First-principles data

Task: estimate the EAM (force field) result for Ti5Ta (space group P-62m) (remark: without LO-TO splitting).
Answer: highest Γ-point phonon frequency 278 cm⁻¹

Q: What does PBEsol give for Ti3Ir2NiInAl2 (space group Amm2) (remark: without LO-TO splitting)?
A: The highest Γ-point phonon frequency is 355 cm⁻¹.

Q: What does PBEsol give for ScPtNiSn (space group F-43m) (remark: without LO-TO splitting)?
A: The highest Γ-point phonon frequency is 228 cm⁻¹.

Q: What does PET-MAD-S 1.6 (machine-learned potential) give for tetragonal Ba5Sr4 (space group I4/mmm) (remark: without LO-TO splitting)?
A: The highest Γ-point phonon frequency is 88 cm⁻¹.